Calculated properties

RPBE predicts that a (314̄2) twin boundary in hcp rhenium (remark: not checked against measurements; may depend on the cell's size) has a work of separation of 4.70 J/m².

RPBE gives the Σ51 (551)[1-10] symmetric tilt grain boundary in rock-salt TiN (remark: not checked against measurements) a work of separation of 1.86 J/m².